Simulation summary

r2SCAN+rVV10 predicts that KNa<sub>2</sub>HfCl<sub>8</sub> in P2/m has a ΔE to next VB (same spin) of 0.25 eV.
r²SCAN gives K3AmF7 in Cm a ΔE to next VB (same spin) of 0.07 eV and an E<sub>VBM</sub> − E<sub>VBM</sub>(opposite spin) of 1.50 eV.
r2SCAN+U gives Mn<sub>2</sub>O(PO<sub>4</sub>) in C2/c a ΔE to next VB (same spin) of 0.25 eV.
r²SCAN predicts that K<sub>2</sub>BaOsO<sub>5</sub> in Immm has a ΔE to next VB (same spin) of 0.00 eV.
r²SCAN predicts that PdCrSnO<sub>6</sub> in P4<sub>2</sub>nm has a ΔE to next VB (same spin) of 0.00 eV.
r2SCAN+rVV10 gives K<sub>3</sub>NpCl<sub>6</sub> in P2<sub>1</sub>/c a ΔE to next VB (same spin) of 0.00 eV.
r2SCAN+rVV10 gives Ag<sub>3</sub>BiCl<sub>7</sub> in Cm a ΔE to next VB (same spin) of 0.06 eV.
r2SCAN+rVV10 predicts that C14H20CoN10O8 in P-1 has a ΔE to next VB (same spin) of 0.04 eV and an E<sub>VBM</sub> − E<sub>VBM</sub>(opposite spin) of 0.85 eV.
r²SCAN gives Zn<sub>4</sub>MnS<sub>5</sub> in Cm a ΔE to next VB (same spin) of 0.13 eV.
r2SCAN+U+rVV10 predicts that HgMnTc<sub>2</sub>O<sub>8</sub> in P-3m1 has a ΔE to next VB (same spin) of 0.01 eV.
r²SCAN gives LaGdZn<sub>2</sub>As<sub>2</sub>O<sub>2</sub> in P4mm a ΔE to next VB (same spin) of 0.00 eV.
r2SCAN+U gives FeH2P3O10 in P21/c a ΔE to next VB (same spin) of 0.00 eV.
r2SCAN+U predicts that MgFeSnO<sub>4</sub> in Imma has a ΔE to next VB (same spin) of 0.00 eV.
r2SCAN+U gives KVCl<sub>2</sub>F<sub>2</sub> in Cmmm a ΔE to next VB (same spin) of 0.00 eV.
r2SCAN+U predicts that brownmillerite Ca<sub>2</sub>FeGaO<sub>5</sub> has a ΔE to next VB (same spin) of 0.00 eV.
r2SCAN+U predicts that Ca<sub>2</sub>AlVO<sub>5</sub> in Cm has a ΔE to next VB (same spin) of 0.12 eV.